r²SCAN predicts that Y2Nb2O7 pyrochlore has a rigidity modulus of 90 GPa and a Young modulus of 234 GPa.
r²SCAN predicts that potassium iron selenide (KFeSe2) (#36) has a ρ_calc of 2.92 g/cm^3, a formation energy with respect to competing phases of 135 meV per atom and a cohesive energy per atom of 3.44 eV/atom.
r²SCAN predicts that a (100)-oriented K3Mg4Ga4(NO)F24·H2O surface (#1) (remark: may be polar) has a γ_surf of 0.53 J m⁻².
r²SCAN gives Fe3Rh2 (R-3m) an average volume per atom of 13.1 Å^3/atom.
r2SCAN+rVV10 gives BeSb2 (C2/c) a ρ_calc of 5.41 g/cm^3 and a cohesive energy per atom of 3.15 eV/atom.
r²SCAN gives the (20-21) surface plane of ZrTiVMn3 intermetallic (#164) a γ_surf of 2.06 J m⁻².
r²SCAN gives Sr2RhSe3F (#14) an average volume per atom of 24.3 Å^3/atom.
r²SCAN gives Co5Al (P-62m) a bulk modulus B0 of 203 GPa.